Compound	Symmetry	Theory	Result
AgP4N7	Pmn21	r²SCAN	volume 11 Å³ per atom
BaLa2S4	No. 62	r2SCAN+rVV10	elastic stiffness C44 37.4 GPa; elastic stiffness C55 25.8 GPa; elastic stiffness C66 32.5 GPa